Li₂PdSn (space group Fm-3m, no. 225) by r2SCAN+rVV10 => formation energy per atom -0.4 eV per atom
NaNb₂O₄(AsO₄) (space group P2₁/c, no. 14) by r2SCAN meta-GGA => B0 72 GPa
Ni₅B₂ (space group C2/c, no. 15), (111) slab, no spin by r2SCAN meta-GGA => surface energy 2.5 J/m²
WP₂O₇ (space group Pa-3, no. 205) by r2SCAN+U => maximum magnetic moment on an individual atom 0.96 μ_B, Js 0.00 T, lowest energy among non-FM spin configurations, referenced to FM -1 meV per magnetic atom
Nb₄GaC₂ (space group Cmcm, no. 63) by r2SCAN meta-GGA => formation energy per atom -0.6 eV per atom
MnFeCoNi (space group F-43m, no. 216) by r2SCAN meta-GGA => formation energy per atom -0.2 eV per atom
Ti₅Sn₃O (space group P6₃/mcm, no. 193) by r2SCAN meta-GGA => cell volume per atom 17 Å3/atom
BaPbI₄ (space group C2/m, no. 12) by r2SCAN+rVV10 => shear elastic modulus 6 GPa, E-modulus 15 GPa
HoPt₇ (space group Fm-3m, no. 225), (110) slab by r2SCAN meta-GGA => work function 4.7 eV
monoclinic ZnAs₂ by a search for surface states (r2SCAN) (remark: may differ on a face or cut of like energy) => calculated in-gap extent of unoccupied surface states below the bulk CBM 0.00 eV, calculated extent of occupied surface states into the band gap 0.00 eV, calculated total in-gap energy width of surface states 0.00 eV
AgTe₅ (space group Cmcm, no. 63) by optB86b-vdW => cell volume per atom 30 Å3/atom
Hf4CN3 (space group R-3m), (01-18) surface by r2SCAN meta-GGA => work function 2.3 eV